Computed values

| crystal | space group | method | magnetic moment [μB/atom] |
|---|---|---|---|
| Au2HgTl2Bi | Fmm2 | PBE | 0.00 |